Relaxed structures from a DFT study of In on Ir's site at the 1/2⟨110⟩ edge dislocation in Ir (Fm-3m)

They can include metastable forms and reference structures, such as a clean host or a free molecule. Learned potentials proposed many of the starting structures, and made any amorphous part.

The defect in the dipole's cell (InIr743), relaxed in PBEsol with the first 502 atoms held:
744
Lattice="42.242 0 0 0.0701 26.5451 2.3458 0 0 9.383" pbc="T T T"
Ir 19.674 1.133 0.743
Ir 2.668 1.22 0.73
Ir 16.853 1.278 0.72
Ir 5.489 1.352 0.706
Ir 8.315 1.439 0.677
Ir 11.181 1.449 0.669
Ir 14.026 1.4 0.69
Ir 28.224 7.383 0.734
Ir 30.926 7.353 0.733
Ir 33.63 7.372 0.733
Ir 36.332 7.435 0.734
Ir 25.526 7.457 0.736
Ir 39.026 7.532 0.736
Ir 22.84 7.565 0.741
Ir 41.702 7.654 0.747
Ir 33.708 0.748 0.805
Ir 36.507 0.834 0.788
Ir 39.303 0.955 0.769
Ir 42.103 1.085 0.75
Ir 20.177 7.7 0.76
Ir 2.107 7.796 0.775
Ir 17.555 7.863 0.803
Ir 4.707 7.96 0.83
Ir 7.276 8.044 0.896
Ir 9.841 8.022 0.949
Ir 12.414 8.031 0.931
Ir 14.977 8.009 0.867
Ir 6.8 3.602 1.431
Ir 9.733 3.622 1.377
Ir 12.665 3.618 1.392
Ir 26.747 3.003 1.547
Ir 23.969 3.109 1.533
Ir 37.836 3.08 1.538
Ir 21.181 3.238 1.515
Ir 40.616 3.198 1.523
Ir 1.162 3.329 1.503
Ir 18.383 3.382 1.49
Ir 3.962 3.468 1.474
Ir 15.565 3.534 1.456
Ir 34.949 9.616 1.505
Ir 37.622 9.698 1.511
Ir 40.283 9.813 1.522
Ir 0.686 9.95 1.541
Ir 40.096 16.521 1.542
Ir 29.52 2.937 1.554
Ir 32.292 2.931 1.555
Ir 35.063 2.984 1.55
Ir 18.97 10.005 1.554
Ir 3.313 10.1 1.57
Ir 5.931 10.223 1.606
Ir 13.737 10.248 1.623
Ir 16.351 10.158 1.589
Ir 8.541 10.271 1.633
Ir 11.137 10.272 1.638
Ir 0.492 16.664 1.564
Ir 3.149 16.787 1.577
Ir 5.818 16.881 1.584
Ir 8.494 16.936 1.588
Ir 11.169 16.945 1.59
Ir 13.844 16.908 1.586
Ir 8.284 5.759 2.011
Ir 11.192 5.761 1.983
Ir 14.15 5.728 2.069
Ir 17.116 5.632 2.23
Ir 5.264 5.703 2.182
Ir 30.916 5.138 2.314
Ir 25.435 5.249 2.306
Ir 28.178 5.171 2.312
Ir 33.652 5.159 2.313
Ir 36.393 5.227 2.308
Ir 39.138 5.327 2.3
Ir 22.684 5.359 2.296
Ir 41.892 5.447 2.288
Ir 19.923 5.49 2.277
Ir 2.424 5.579 2.26
Ir 36.253 11.873 2.282
Ir 38.904 11.98 2.296
Ir 41.544 12.115 2.315
Ir 1.937 12.261 2.339
Ir 38.68 18.671 2.3
Ir 41.312 18.822 2.337
Ir 40.864 25.39 2.347
Ir 1.424 25.523 2.329
Ir 4.221 25.648 2.309
Ir 18.241 25.573 2.321
Ir 7.017 25.749 2.291
Ir 15.44 25.696 2.301
Ir 9.823 25.798 2.282
Ir 12.638 25.779 2.285
Ir 17.726 12.317 2.352
Ir 4.569 12.395 2.368
Ir 15.094 12.433 2.383
Ir 7.204 12.476 2.398
Ir 9.835 12.503 2.415
Ir 12.462 12.49 2.409
Ir 1.739 18.95 2.353
Ir 4.428 19.056 2.357
Ir 7.128 19.131 2.358
Ir 15.235 19.091 2.356
Ir 9.832 19.166 2.358
Ir 12.534 19.152 2.358
Ir 38.052 25.254 2.368
Ir 6.901 1.404 3.036
Ir 12.611 1.437 3.022
Ir 9.741 1.451 3.015
Ir 35.109 0.785 3.143
Ir 37.904 0.892 3.124
Ir 40.702 1.019 3.105
Ir 1.263 1.153 3.086
Ir 18.266 1.205 3.077
Ir 4.078 1.289 3.065
Ir 15.44 1.345 3.052
Ir 26.874 7.415 3.08
Ir 29.575 7.362 3.079
Ir 32.278 7.357 3.079
Ir 34.981 7.399 3.079
Ir 24.181 7.507 3.083
Ir 37.68 7.48 3.08
Ir 21.505 7.63 3.094
Ir 40.367 7.59 3.086
Ir 0.788 7.722 3.104
Ir 18.86 7.777 3.123
Ir 3.413 7.877 3.145
Ir 37.529 14.145 3.074
Ir 40.161 14.284 3.102
Ir 0.554 14.429 3.126
Ir 3.196 14.561 3.144
Ir 16.465 14.604 3.149
Ir 0.226 21.094 3.146
Ir 2.979 21.211 3.135
Ir 5.723 21.307 3.128
Ir 13.938 21.339 3.125
Ir 8.463 21.368 3.123
Ir 11.2 21.38 3.123
Ir 16.264 7.949 3.179
Ir 5.994 8.019 3.209
Ir 13.695 8.034 3.247
Ir 5.849 14.661 3.157
Ir 8.505 14.715 3.168
Ir 11.159 14.723 3.171
Ir 13.813 14.687 3.163
Ir 39.701 20.963 3.17
Ir 8.557 8.041 3.273
Ir 11.129 8.018 3.297
Ir 8.262 3.624 3.741
Ir 11.193 3.619 3.722
Ir 19.783 3.308 3.849
Ir 2.56 3.398 3.836
Ir 5.374 3.54 3.803
Ir 16.979 3.456 3.82
Ir 14.134 3.597 3.773
Ir 33.611 9.59 3.849
Ir 30.906 2.926 3.9
Ir 28.134 2.964 3.897
Ir 33.677 2.951 3.899
Ir 36.449 3.028 3.89
Ir 25.36 3.052 3.886
Ir 39.225 3.137 3.877
Ir 22.576 3.172 3.871
Ir 42.009 3.262 3.859
Ir 36.286 9.652 3.853
Ir 38.954 9.752 3.861
Ir 20.285 9.927 3.886
Ir 41.608 9.879 3.876
Ir 2.001 10.024 3.9
Ir 17.659 10.085 3.916
Ir 4.623 10.17 3.934
Ir 38.783 16.446 3.872
Ir 41.413 16.594 3.9
Ir 1.818 16.728 3.917
Ir 4.482 16.838 3.927
Ir 7.156 16.914 3.933
Ir 9.832 16.946 3.935
Ir 12.507 16.933 3.934
Ir 15.18 16.873 3.929
Ir 40.962 23.214 3.93
Ir 1.507 23.342 3.911
Ir 4.286 23.459 3.897
Ir 7.058 23.548 3.886
Ir 15.374 23.501 3.892
Ir 9.83 23.593 3.882
Ir 12.601 23.575 3.884
Ir 15.043 10.213 3.953
Ir 7.238 10.257 3.968
Ir 9.84 10.274 3.984
Ir 12.435 10.265 3.979
Ir 38.165 23.075 3.957
Ir 9.744 5.763 4.33
Ir 6.777 5.737 4.43
Ir 12.648 5.752 4.35
Ir 15.676 5.691 4.517
Ir 24.061 5.301 4.647
Ir 37.765 5.274 4.65
Ir 21.305 5.423 4.634
Ir 40.514 5.385 4.641
Ir 1.031 5.513 4.623
Ir 3.833 5.646 4.58
Ir 18.526 5.561 4.604
Ir 37.58 11.921 4.634
Ir 5.619 25.703 4.646
Ir 14.04 25.745 4.637
Ir 8.418 25.781 4.63
Ir 11.232 25.798 4.628
Ir 29.547 5.148 4.66
Ir 32.284 5.142 4.66
Ir 26.807 5.205 4.655
Ir 35.022 5.188 4.657
Ir 40.225 12.045 4.651
Ir 0.62 12.187 4.672
Ir 3.253 12.332 4.699
Ir 5.886 12.443 4.729
Ir 16.41 12.382 4.713
Ir 13.778 12.468 4.744
Ir 39.99 18.75 4.668
Ir 0.401 18.888 4.692
Ir 3.081 19.006 4.701
Ir 5.777 19.098 4.703
Ir 13.885 19.127 4.703
Ir 8.48 19.154 4.704
Ir 11.183 19.165 4.704
Ir 36.641 25.188 4.726
Ir 39.46 25.323 4.703
Ir 42.266 25.457 4.684
Ir 2.823 25.587 4.665
Ir 16.84 25.638 4.656
Ir 8.52 12.495 4.755
Ir 11.148 12.501 4.761
Ir 19.675 1.132 5.434
Ir 42.103 1.085 5.442
Ir 2.668 1.22 5.422
Ir 16.853 1.279 5.411
Ir 5.489 1.353 5.398
Ir 8.315 1.439 5.369
Ir 11.181 1.449 5.36
Ir 14.027 1.4 5.381
Ir 28.224 7.383 5.425
Ir 30.926 7.353 5.424
Ir 33.63 7.372 5.425
Ir 36.332 7.435 5.425
Ir 25.526 7.457 5.427
Ir 39.026 7.532 5.428
Ir 22.84 7.565 5.433
Ir 41.702 7.653 5.439
Ir 38.845 14.211 5.434
Ir 33.708 0.748 5.496
Ir 36.507 0.834 5.479
Ir 39.303 0.955 5.46
Ir 20.177 7.7 5.451
Ir 2.107 7.796 5.467
Ir 17.555 7.863 5.494
Ir 4.706 7.96 5.521
Ir 41.478 14.357 5.46
Ir 1.874 14.498 5.481
Ir 4.521 14.617 5.497
Ir 7.177 14.694 5.509
Ir 9.832 14.725 5.517
Ir 12.485 14.711 5.514
Ir 15.139 14.652 5.502
Ir 38.296 20.897 5.538
Ir 41.089 21.03 5.501
Ir 1.604 21.155 5.486
Ir 4.352 21.263 5.477
Ir 7.094 21.343 5.471
Ir 15.309 21.3 5.474
Ir 9.832 21.38 5.468
Ir 12.568 21.366 5.469
Ir 7.276 8.044 5.588
Ir 9.841 8.022 5.641
Ir 12.414 8.031 5.622
Ir 14.977 8.009 5.559
Ir 15.564 3.534 6.148
Ir 6.8 3.602 6.122
Ir 9.733 3.622 6.068
Ir 12.665 3.618 6.084
Ir 29.52 2.937 6.245
Ir 32.292 2.931 6.246
Ir 26.747 3.003 6.238
Ir 35.063 2.984 6.241
Ir 23.969 3.109 6.225
Ir 37.836 3.08 6.229
Ir 21.181 3.238 6.207
Ir 40.616 3.198 6.214
Ir 1.162 3.329 6.194
Ir 18.384 3.381 6.181
Ir 3.962 3.468 6.166
Ir 34.949 9.616 6.197
Ir 37.622 9.698 6.203
Ir 40.283 9.813 6.213
Ir 0.686 9.95 6.232
Ir 18.97 10.005 6.245
Ir 40.096 16.521 6.234
Ir 2.897 23.403 6.249
Ir 16.763 23.449 6.244
Ir 5.673 23.508 6.236
Ir 13.988 23.544 6.232
Ir 8.444 23.577 6.229
Ir 11.215 23.592 6.228
Ir 3.313 10.1 6.262
Ir 5.931 10.223 6.298
Ir 13.737 10.248 6.314
Ir 16.351 10.158 6.28
Ir 8.541 10.271 6.324
Ir 11.137 10.272 6.33
Ir 0.492 16.664 6.256
Ir 3.149 16.787 6.269
Ir 5.818 16.881 6.276
Ir 8.494 16.936 6.28
Ir 11.169 16.945 6.281
Ir 13.844 16.908 6.277
Ir 39.565 23.145 6.288
Ir 0.115 23.28 6.266
Ir 8.284 5.759 6.702
Ir 11.192 5.761 6.675
Ir 14.15 5.728 6.76
Ir 17.116 5.632 6.922
Ir 5.264 5.703 6.873
Ir 30.916 5.138 7.006
Ir 25.435 5.249 6.998
Ir 28.178 5.17 7.004
Ir 33.652 5.159 7.005
Ir 36.393 5.227 7
Ir 39.138 5.327 6.992
Ir 22.684 5.359 6.987
Ir 41.892 5.447 6.98
Ir 19.923 5.49 6.968
Ir 2.424 5.579 6.952
Ir 36.253 11.873 6.973
Ir 38.904 11.98 6.988
Ir 41.544 12.115 7.006
Ir 1.936 12.261 7.031
Ir 17.726 12.317 7.043
Ir 38.68 18.671 6.992
Ir 41.312 18.822 7.029
Ir 1.739 18.95 7.044
Ir 4.428 19.056 7.048
Ir 7.128 19.131 7.049
Ir 15.235 19.091 7.048
Ir 9.832 19.166 7.05
Ir 12.534 19.152 7.049
Ir 40.864 25.39 7.039
Ir 1.424 25.523 7.02
Ir 4.221 25.648 7.001
Ir 18.241 25.573 7.013
Ir 7.017 25.749 6.983
Ir 15.441 25.696 6.992
Ir 9.823 25.798 6.973
Ir 12.638 25.779 6.977
Ir 4.569 12.395 7.059
Ir 15.094 12.433 7.075
Ir 7.204 12.476 7.089
Ir 9.835 12.503 7.106
Ir 12.462 12.49 7.101
Ir 38.052 25.254 7.06
Ir 15.44 1.345 7.743
Ir 6.901 1.405 7.728
Ir 12.611 1.437 7.714
Ir 9.741 1.451 7.706
Ir 35.109 0.785 7.834
Ir 37.904 0.892 7.816
Ir 40.702 1.019 7.797
Ir 1.264 1.153 7.778
Ir 18.266 1.205 7.769
Ir 4.078 1.289 7.756
Ir 26.874 7.415 7.772
Ir 29.575 7.362 7.77
Ir 32.278 7.357 7.77
Ir 34.981 7.399 7.771
Ir 24.181 7.507 7.775
Ir 37.68 7.48 7.772
Ir 21.505 7.63 7.786
Ir 40.367 7.59 7.777
Ir 0.788 7.722 7.796
Ir 18.86 7.777 7.815
Ir 3.413 7.877 7.837
Ir 37.529 14.145 7.766
Ir 40.161 14.284 7.794
Ir 0.554 14.429 7.817
Ir 3.196 14.561 7.835
Ir 16.465 14.604 7.841
Ir 5.849 14.661 7.849
Ir 0.226 21.094 7.838
Ir 2.979 21.211 7.827
Ir 5.723 21.307 7.819
Ir 13.938 21.339 7.817
Ir 8.463 21.368 7.815
Ir 11.2 21.38 7.814
Ir 16.264 7.949 7.87
Ir 5.994 8.019 7.9
Ir 13.695 8.034 7.938
Ir 8.505 14.715 7.86
Ir 11.159 14.723 7.863
Ir 13.813 14.687 7.855
Ir 39.701 20.963 7.862
Ir 8.558 8.041 7.964
Ir 11.129 8.018 7.988
Ir 8.262 3.625 8.433
Ir 11.194 3.619 8.413
Ir 19.783 3.308 8.541
Ir 2.56 3.398 8.527
Ir 5.374 3.54 8.494
Ir 16.979 3.456 8.511
Ir 14.134 3.597 8.465
Ir 33.611 9.59 8.54
Ir 36.286 9.652 8.545
Ir 30.906 2.926 8.592
Ir 28.134 2.964 8.589
Ir 33.677 2.951 8.591
Ir 36.449 3.028 8.582
Ir 25.359 3.052 8.578
Ir 39.225 3.137 8.568
Ir 22.576 3.172 8.562
Ir 42.009 3.262 8.551
Ir 38.954 9.752 8.553
Ir 20.285 9.927 8.577
Ir 41.608 9.879 8.567
Ir 2.001 10.024 8.591
Ir 17.659 10.085 8.608
Ir 4.623 10.17 8.625
Ir 15.043 10.213 8.644
Ir 38.783 16.446 8.564
Ir 41.413 16.594 8.592
Ir 1.818 16.728 8.609
Ir 4.482 16.838 8.619
Ir 7.156 16.914 8.624
Ir 9.832 16.946 8.627
Ir 12.507 16.933 8.625
Ir 15.18 16.873 8.62
Ir 38.165 23.075 8.649
Ir 40.962 23.214 8.622
Ir 1.507 23.342 8.603
Ir 4.286 23.459 8.588
Ir 7.058 23.548 8.577
Ir 15.374 23.501 8.583
Ir 9.83 23.593 8.574
Ir 12.601 23.575 8.575
Ir 7.238 10.257 8.659
Ir 9.84 10.274 8.675
Ir 12.435 10.265 8.671
Ir 9.744 5.764 9.022
Ir 12.648 5.752 9.041
Ir 6.776 5.737 9.122
Ir 15.676 5.691 9.209
Ir 26.807 5.205 9.347
Ir 35.022 5.188 9.348
Ir 24.061 5.301 9.339
Ir 37.765 5.274 9.342
Ir 21.305 5.423 9.326
Ir 40.515 5.385 9.332
Ir 1.031 5.513 9.315
Ir 3.833 5.646 9.271
Ir 18.526 5.561 9.295
Ir 37.58 11.921 9.326
Ir 40.225 12.045 9.342
Ir 16.84 25.638 9.348
Ir 5.619 25.703 9.337
Ir 14.04 25.745 9.329
Ir 8.418 25.781 9.322
Ir 11.232 25.798 9.319
Ir 29.547 5.148 9.351
Ir 32.284 5.142 9.352
Ir 0.62 12.187 9.363
Ir 3.253 12.332 9.39
Ir 5.886 12.443 9.421
Ir 16.41 12.382 9.404
Ir 8.52 12.495 9.446
Ir 13.777 12.468 9.436
Ir 39.99 18.75 9.36
Ir 0.401 18.888 9.384
Ir 3.081 19.006 9.393
Ir 5.777 19.098 9.395
Ir 13.885 19.127 9.395
Ir 8.48 19.154 9.395
Ir 11.183 19.165 9.395
Ir 36.641 25.188 9.417
Ir 39.46 25.323 9.395
Ir 42.266 25.457 9.375
Ir 2.823 25.587 9.356
Ir 11.148 12.501 9.452
Ir 38.845 14.211 10.126
Ir 41.478 14.357 10.152
Ir 1.874 14.498 10.172
Ir 4.521 14.617 10.188
Ir 7.177 14.694 10.201
Ir 9.832 14.725 10.209
Ir 12.485 14.711 10.206
Ir 15.139 14.652 10.194
Ir 38.296 20.897 10.23
Ir 41.089 21.03 10.192
Ir 1.604 21.155 10.178
Ir 4.352 21.263 10.168
Ir 7.094 21.343 10.162
Ir 15.309 21.3 10.166
Ir 9.832 21.38 10.16
Ir 12.568 21.366 10.161
Ir 2.897 23.403 10.941
Ir 16.763 23.449 10.936
Ir 5.673 23.508 10.928
Ir 13.988 23.544 10.924
Ir 8.444 23.577 10.92
Ir 11.215 23.592 10.92
Ir 39.565 23.145 10.979
Ir 0.115 23.28 10.957
Ir 30.903 0.727 0.812
Ir 28.088 0.767 0.802
Ir 25.283 0.861 0.785
Ir 22.482 0.993 0.765
Ir 32.248 16.248 1.45
Ir 29.645 16.262 1.446
Ir 26.925 9.632 1.506
Ir 29.598 9.581 1.502
Ir 32.273 9.575 1.502
Ir 24.257 9.725 1.515
Ir 21.603 9.852 1.529
Ir 27.043 16.267 1.497
Ir 34.856 16.271 1.472
Ir 24.434 16.405 1.509
Ir 37.472 16.372 1.508
Ir 21.807 16.562 1.544
Ir 19.168 16.708 1.567
Ir 16.512 16.827 1.579
Ir 30.952 18.51 2.127
Ir 28.385 18.479 2.202
Ir 33.53 18.474 2.171
Ir 36.094 18.516 2.237
Ir 28.29 11.819 2.27
Ir 30.942 11.795 2.264
Ir 33.596 11.811 2.27
Ir 25.634 11.891 2.284
Ir 22.988 12.014 2.3
Ir 20.354 12.162 2.323
Ir 25.784 18.531 2.296
Ir 23.218 18.71 2.307
Ir 20.585 18.865 2.343
Ir 21.049 25.435 2.342
Ir 17.921 18.993 2.352
Ir 29.537 25.093 2.421
Ir 32.404 25.077 2.422
Ir 35.233 25.132 2.395
Ir 26.695 25.155 2.395
Ir 23.868 25.287 2.364
Ir 29.632 14.027 3.025
Ir 32.261 14.019 3.022
Ir 34.894 14.053 3.042
Ir 26.686 0.807 3.139
Ir 23.886 0.922 3.12
Ir 21.081 1.061 3.1
Ir 27.001 14.057 3.056
Ir 24.368 14.172 3.078
Ir 21.738 14.324 3.108
Ir 19.107 14.477 3.131
Ir 19.433 21.14 3.145
Ir 16.682 21.255 3.133
Ir 29.492 0.738 3.153
Ir 32.31 0.731 3.155
Ir 36.88 20.833 3.231
Ir 25.012 20.864 3.237
Ir 22.201 21.003 3.173
Ir 28.041 20.797 3.389
Ir 30.966 20.763 3.448
Ir 33.865 20.767 3.406
Ir 28.261 9.6 3.85
Ir 30.936 9.573 3.847
Ir 30.953 16.248 3.794
Ir 25.738 16.33 3.846
Ir 28.353 16.262 3.814
Ir 33.551 16.252 3.804
Ir 36.164 16.312 3.835
Ir 25.59 9.672 3.856
Ir 22.928 9.786 3.866
Ir 23.117 16.476 3.875
Ir 20.49 16.638 3.904
Ir 17.842 16.772 3.92
Ir 20.944 23.257 3.928
Ir 18.154 23.391 3.907
Ir 35.337 22.935 3.995
Ir 26.57 22.962 3.995
Ir 23.739 23.113 3.962
Ir 29.514 22.917 4.051
Ir 32.421 22.903 4.056
Ir 27.099 18.508 4.541
Ir 29.679 18.5 4.482
Ir 32.25 18.494 4.483
Ir 34.81 18.48 4.547
Ir 29.617 11.8 4.611
Ir 32.269 11.797 4.612
Ir 34.925 11.836 4.621
Ir 24.31 11.946 4.638
Ir 26.961 11.857 4.62
Ir 24.51 18.616 4.617
Ir 37.383 18.586 4.617
Ir 21.669 12.083 4.657
Ir 19.039 12.241 4.682
Ir 21.907 18.789 4.673
Ir 19.259 18.932 4.693
Ir 16.579 19.046 4.701
Ir 25.281 25.214 4.725
Ir 22.455 25.362 4.701
Ir 19.644 25.504 4.678
Ir 28.109 25.109 4.755
Ir 30.97 25.081 4.771
Ir 33.822 25.093 4.756
Ir 28.318 14.039 5.383
Ir 30.947 14.021 5.364
Ir 33.577 14.03 5.376
Ir 25.682 14.113 5.412
Ir 36.212 14.091 5.403
Ir 23.051 14.244 5.436
Ir 30.904 0.728 5.503
Ir 28.088 0.765 5.494
Ir 25.287 0.86 5.477
Ir 22.486 0.99 5.455
Ir 20.423 14.403 5.466
Ir 17.786 14.545 5.486
Ir 23.606 20.93 5.541
Ir 20.813 21.073 5.501
Ir 18.058 21.2 5.484
Ir 26.566 20.822 5.685
Ir 35.396 20.792 5.662
Ir 29.515 20.781 5.765
Ir 32.4 20.758 5.79
Ir 32.251 16.247 6.143
Ir 26.924 9.633 6.197
Ir 29.599 9.58 6.193
Ir 32.273 9.577 6.193
Ir 24.256 9.723 6.206
Ir 21.604 9.854 6.221
Ir 29.656 16.249 6.151
Ir 27.048 16.298 6.174
Ir 34.857 16.272 6.163
Ir 24.427 16.395 6.206
Ir 37.473 16.372 6.199
Ir 21.808 16.562 6.239
Ir 19.169 16.708 6.258
Ir 16.512 16.827 6.27
Ir 25.165 23.023 6.321
Ir 36.758 23.004 6.319
Ir 22.343 23.183 6.287
Ir 19.549 23.326 6.263
Ir 28.038 22.942 6.369
Ir 30.969 22.914 6.403
Ir 33.893 22.9 6.375
Ir 28.401 18.512 6.792
Ir 30.958 18.502 6.816
Ir 25.811 18.534 6.879
Ir 33.532 18.476 6.858
Ir 36.095 18.518 6.929
Ir 28.288 11.816 6.962
Ir 30.939 11.801 6.957
Ir 33.597 11.81 6.961
Ir 25.635 11.886 6.975
Ir 22.989 12.019 6.994
Ir 20.354 12.16 7.014
Ir 23.237 18.709 6.997
Ir 20.59 18.864 7.027
Ir 17.923 18.993 7.044
Ir 21.049 25.433 7.035
Ir 29.536 25.092 7.112
Ir 32.403 25.078 7.11
Ir 35.233 25.132 7.087
Ir 26.695 25.156 7.086
Ir 23.87 25.283 7.056
Ir 29.637 14.017 7.716
Ir 32.264 14.017 7.714
Ir 27.001 14.071 7.738
Ir 34.894 14.053 7.733
Ir 29.493 0.738 7.846
Ir 32.313 0.734 7.848
Ir 26.686 0.806 7.832
Ir 23.885 0.923 7.812
Ir 21.081 1.061 7.791
Ir 24.362 14.156 7.765
Ir 21.736 14.324 7.799
Ir 19.106 14.477 7.822
Ir 19.436 21.139 7.836
Ir 16.682 21.255 7.824
Ir 25.026 20.847 7.924
Ir 36.883 20.834 7.923
Ir 22.203 21.001 7.866
Ir 30.95 20.759 8.145
Ir 33.873 20.768 8.094
Ir 28.134 20.858 8.057
Ir 28.261 9.6 8.541
Ir 30.936 9.572 8.537
Ir 25.589 9.673 8.548
Ir 28.355 16.241 8.493
Ir 30.954 16.246 8.486
Ir 33.553 16.249 8.494
Ir 25.729 16.295 8.527
Ir 36.164 16.314 8.527
Ir 22.927 9.784 8.557
Ir 23.12 16.479 8.566
Ir 20.489 16.635 8.593
Ir 17.842 16.773 8.612
Ir 23.751 23.106 8.646
Ir 20.946 23.256 8.62
Ir 18.155 23.39 8.599
Ir 32.414 22.901 8.747
Ir 35.34 22.936 8.686
Ir 26.58 22.951 8.691
Ir 29.559 22.944 8.759
Ir 29.692 18.494 9.173
Ir 32.251 18.489 9.177
Ir 34.804 18.479 9.237
In 27.095 18.611 9.221
Ir 29.616 11.799 9.304
Ir 32.27 11.797 9.304
Ir 34.925 11.836 9.313
Ir 24.309 11.944 9.331
Ir 26.961 11.855 9.313
Ir 21.669 12.084 9.349
Ir 24.495 18.605 9.335
Ir 37.383 18.588 9.309
Ir 19.039 12.24 9.374
Ir 21.903 18.79 9.362
Ir 19.268 18.932 9.385
Ir 16.58 19.047 9.392
Ir 28.108 25.11 9.444
Ir 33.821 25.092 9.447
Ir 25.282 25.217 9.413
Ir 22.457 25.36 9.39
Ir 19.645 25.504 9.369
Ir 30.98 25.092 9.467
Ir 28.319 14.039 10.073
Ir 30.947 14.018 10.058
Ir 33.576 14.031 10.068
Ir 25.684 14.113 10.101
Ir 36.212 14.091 10.095
Ir 23.054 14.246 10.13
Ir 20.424 14.403 10.158
Ir 17.787 14.545 10.178
Ir 23.611 20.934 10.231
Ir 20.812 21.074 10.193
Ir 18.056 21.199 10.175
Ir 35.391 20.792 10.354
Ir 26.514 20.891 10.416
Ir 29.497 20.77 10.473
Ir 32.412 20.758 10.475
Ir 25.136 23.049 11.016
Ir 36.757 23.003 11.011
Ir 22.341 23.184 10.978
Ir 19.55 23.326 10.955
Ir 28.062 22.938 11.067
Ir 30.968 22.907 11.104
Ir 33.892 22.902 11.065
